clean monoclinic ZrO₂(1̄11), ordered monolayer of the phosphonic acid C12H24F3O3P (R-PO(OH)2 → RPO3H* + H*, R = 12,12,12-trifluorododecyl, H* on a surface anion), 2.25 molecules per nm², 1 per cell by rev-vdW-DF2 (remark: not checked against measurements; protons moved, so the layer isn't quite the equation's product) => monolayer formation energy per molecule from the uncoated substrate and the vapor (negative values favorable) -4.19 eV, energy change per unit area on reaction of the gas with the uncoated surface (negative if energy is released) -9.5 eV/nm²
S on Si's site near the interface of pseudomorphic Si0.75Ge0.25 on Si(001), 2.1 Å into the Si0.75Ge0.25 from interface 1, at a site bonded to 4 Si by HSE06 hybrid DFT (remark: one site in one model) => total spin moment in charge state +1 1 μB, distance from the S atom to its nearest bonded neighbor, Si, in the +1 charge state 2.314 Å, IAO partial charge on S (charge state +1) -0.15 e, largest atomic Hirshfeld spin population, on Si, charge state +1 0.39 μB
gaseous YCp2, name: bis(cyclopentadienyl)yttrium by G0W0@ωB97X-D3(BJ)//ωB97X-D3(BJ) (remark: not checked against measurements) => IE of occupied level 7, numbered from the top with degenerate levels merged 13.6 eV, IE of occupied level 8, numbered from the top with degenerate levels merged 17.4 eV, IE of occupied level 9, numbered from the top with degenerate levels merged 17.9 eV, IE of occupied level 10, numbered from the top with degenerate levels merged 22.3 eV, IE of occupied level 11, numbered from the top with degenerate levels merged 26.5 eV, IE of occupied level 12, numbered from the top with degenerate levels merged 31.5 eV
a-InGaZnO (In:Ga:Zn = 2:3:1), O atom (bonded to 1 In, 2 Ga and 1 Zn at 1.98 to 2.45 Å), defect-free, quenched sample 6 by LAK on r2SCAN geometries (remark: such values missed their lab check; a learned potential made the glass) => oxygen-17 quadrupolar coupling C_Q -1.37 MHz
a-InGaZnO (In:Ga:Zn = 2:1:3), In atom (neighbours O at 2.06, 2.09, 2.11, 2.23 and 2.23 Å; nearest metal Ga at 3.00 Å; 3.19 Å from the defect) at an O vacancy with one H 3.5 Å away (charge 0; as H on metal; the missing O was bonded to 1 Ga and 3 Zn; the metals nearest to the vacant site are Zn at 1.6 Å, Zn at 2.0 Å, Zn at 2.0 Å, Zn at 2.2 Å and Zn at 3.2 Å) by r2SCAN meta-GGA (remark: not checked against measurements; a learned potential made the glass; this method's Ga and In couplings were 30 to 70% too small in two measured radicals; the isotropic part lacks core polarization; this form is never the stable one in HSE06) => ¹¹⁵In hyperfine tensor average (A_xx + A_yy + A_zz)/3 85.0 MHz, ¹¹⁵In HFCC (smallest-magnitude principal component) 76.0 MHz, ¹¹⁵In hyperfine coupling tensor principal component (intermediate in magnitude) 77.0 MHz, A_max(¹¹⁵In) (hyperfine principal value of largest magnitude) 102 MHz
near-interface Ge vacancy in HfO₂/Ge(001), 4.7 Å into the Ge from interface 1, the upper (001) face of Ge against HfO2, at a site bonded to 4 Ge by HSE06 hybrid DFT (remark: one site in one model; not converged with the cell's size; this method missed its lab check; includes rebonding) => charge transition level above the Ge VBM for 0 → -1, at the fixed geometry of the initial charge state 0.13 eV, E_rel (q: 0 → -1, after the vertical transition) 0.03 eV, charge transition level above the Ge VBM for -1 → 0, at the fixed geometry of the initial charge state -0.15 eV, E_rel (q: -1 → 0, after the vertical transition) 0.25 eV, configuration coordinate displacement ΔQ for the 0/-1 transition 20.3 amu^½ Å
niobium [Im3̄m, #229], Fᵢ, under 1 bar each of HF and H2, if no compound forms by r2SCAN meta-GGA (remark: not checked against measurements) => log10 of the equilibrium concentration of dissolved F in atoms per host atom at 100 °C -9.7, log10 of the equilibrium concentration of dissolved F in atoms per host atom at 400 °C -7.1, log10 of the equilibrium concentration of dissolved F in atoms per host atom at 800 °C -5.8
N replacing O near the interface between an Al₂O₃ overlayer and GaN(0001), 1.8 Å into the amorphous Al2O3 from interface 2, the N face, (000-1), of GaN against Al2O3, at a site bonded to 3 Al by HISS (remark: one site in one model; shallow levels aren't counted; includes a wider rearrangement of the stack; the defect moves or rebonds away from this site) => equilibrium trap charge state with the Fermi level at E_v of GaN 2 e, stable charge state at the CBM of GaN -1 e
monoclinic hafnium oxide, S_O-Ta_Hf complex, in its lowest form at each charge by r2SCAN meta-GGA (remark: the supercell may bias an open shell's anisotropy; not checked against measurements) => dE_f/dε for biaxial strain in the (001) plane, tension positive, q = 0 -242 meV/%, strain derivative of the defect formation energy under uniaxial tension along [100], charge state 0 -17 meV/%
Si-Si bond of the SiGe cluster model Si(OH)₃-Si(GeH₃)₃ undergoing oxidation by peroxyacetic acid in aqueous solution, 3 further explicit waters, etchant at 1 mol/L, multistep oxidation by ωB97M-V/SMD//B3LYP-D4 (remark: this method missed its lab check) => Gibbs free energy of the reactant complex relative to the separated reactants at 25 °C 11.2 kJ mol⁻¹, first transition-state free energy with respect to infinitely separated reactants (silicon–oxygen bond formation and hydrogen transfer, 25 °C) 71.5 kJ mol⁻¹, ΔG(INT1, adduct) at 25 °C relative to separated reactants 59.3 kJ mol⁻¹, Gibbs free energy of the second intermediate (adduct) relative to the separated reactants at 25 °C 43.6 kJ mol⁻¹, TS3 Gibbs energy relative to the separated reactants at 25 °C (Si-O formation, Si-Si rupture, O-O rupture, H transfer) 68.7 kJ mol⁻¹, free energy of the product complex with respect to the isolated reactants at 25 °C -508.8 kJ mol⁻¹
RhSi [Pnma], Fe migration by the interstitial mechanism, axes b < a < c by PBEsol on r2SCAN geometries (remark: not checked against measurements) => migration energy along [010] 1.59 eV, E_m in the (100) plane 2.09 eV, migration barrier in all three dimensions 2.31 eV, solution energy at the highest saddle point, relative to bulk Fe 3.78 eV
α-AlF₃(011̄2) plus one AlF₃ unit, reaction Al(OH)* + 2 F* → AlF2(OH)(g) at the added Al atom (originally bonded to 5 F), 1.92 nm² cell by ωB97M-V//r2SCAN+rVV10 (remark: not checked against measurements) => energy change on desorption of the etch product 3.71 eV